Calculated properties

tetragonal Al2S2Te in No. 109 | DFT-HSE06 | elastic Debye temperature 289.2 K
rhombohedral sodium lanthanum titanium oxide (NaLaTi2O6) in No. 146 | DFT-HSE06 | elastic Debye temperature 505.7 K